First-principles data

Ta-Fe-Sn compound TaFe4Sn (F-43m, No. 216)
functional: r2SCAN meta-GGA
imaginary dielectric function ε2 (interband only) at 3 eV: 18
imaginary dielectric function ε2 (interband only) at 5 eV: 8.7

Y-Sc-Ag compound YSc3Ag4 (P4/mmm, No. 123)
functional: r2SCAN meta-GGA
remark: metallic, and in good metals electrons carry most of the heat
B/G ratio: 2.57
P-wave velocity VP: 4.42 km/s
transverse speed of sound: 2.24 km/s
average sound speed v_avg: 2.51 km/s
Debye characteristic temperature: 271 K
minimum lattice contribution to the thermal conductivity: 0.65 W m-1 K-1

cesium rubidium scandium fluoride Cs2RbScF6 (I4/m, No. 87)
functional: HSE06 hybrid DFT
calculated lowest direct bandgap: 8.87 eV
calculated energy gap including spin-orbit interaction: 8.80 eV

CsTl5Bi2 (Immm)
functional: r2SCAN+rVV10
bismuth 6s band centre (filled states only, Fermi level at zero): -10.48 eV
bismuth 6p occupation number per atom: 3.3
bismuth 6p band centre (filled states only, Fermi level at zero): -2.05 eV

ErVB4 (Pbam)
functional: r2SCAN meta-GGA
erbium 5d occupation number per atom: 2.1
erbium 5d band centre (filled states only, Fermi level at zero): -3.73 eV
vanadium 3d occupation number per atom: 3.8
vanadium 3d band centre (filled states only, Fermi level at zero): -2.27 eV
boron 2p occupation number per atom: 2.5
boron 2p band centre (filled states only, Fermi level at zero): -4.18 eV

Ag-Au-In compound Ag4Au3In (Immm, No. 71)
functional: r2SCAN meta-GGA
density of states at the Fermi level with spin-orbit coupling: 0.25 per eV per atom

YCd2 (P6/mmm)
functional: r2SCAN meta-GGA
average Bader charge of Y: 1.55 e
average Bader charge of Cd: -0.77 e

Y-Cu-In compound Y4CuIn (P2_1/m, No. 11)
functional: r2SCAN meta-GGA
indium 5p occupation number per atom: 2.6
indium 5p band centre (filled states only, Fermi level at zero): -1.64 eV

KUOS2 (P21/m)
functional: r2SCAN+rVV10
electron effective mass for density of states calculations: 12 m_0
electron effective density of states (Nc) at 300 K: 1.1e+21 cm^-3
energy distance to the next-lowest conduction band with the same spin orientation: 0.04 eV
hole DOS mass mdh: 30 m_0
VB effective density of states at 300 K: 4.1e+21 cm^-3
VB1–VB2 splitting in the spin channel of the VBM: 0.04 eV

ScMnNiSi2 (I-4m2)
functional: r2SCAN meta-GGA
bulk resistivity times mean free path along the axis where the product is largest: 35.8 ×10⁻¹⁶ Ω m²

yttrium indium titanium telluride Y3In3TiTe8 (R-3m, No. 166)
functional: r2SCAN+rVV10
saturation magnetization: 0.005 T
spin polarisation at the Fermi level: 56 %

Rh-Pt-Cu compound Rh6PtCu (C2/m, No. 12)
functional: r2SCAN meta-GGA
mean atoms-in-molecules (AIM) basin volume for Rh: 13.9 Å3
mean atoms-in-molecules (AIM) basin volume for Pt: 15.5 Å3
mean atoms-in-molecules (AIM) basin volume for Cu: 10.4 Å3